Compound  Space group  Functional  Result
TaVCSe2  #156  HSE06+D3(BJ)  mean atomic volume 14.9 Å^3/atom
SrMgPt2Sn  I-4m2  GAM  density of states N(E) averaged over approximately EF ± 0.2 eV 0.449 states/eV per atom